MnRh3 in Pm-3m / r²SCAN / absorption of a small sphere in water (400 to 700 nm) 9.7 μm²/μm³ / absorption of a small sphere in water (700 to 1350 nm) 2.2 μm²/μm³